Computed values

With PBE0@PBE, we obtain for Y3BiO4Se2 (space group Amm2) (-0.5% biaxial strain in the (010) plane) a computed bandgap energy of 3.34 eV.